- a-InGaZnO4 model prepared by cooling at 3 K/ps, Zn atom (bonded to 4 O at 1.89 to 2.15 Å), pristine, quenched model 2: r2SCAN meta-GGA (remark: such values missed their lab check; a learned potential made the glass) ⁶⁷Zn NQCC (C_Q) -31.6 MHz, asymmetry η_Q of the quadrupole coupling tensor 0.84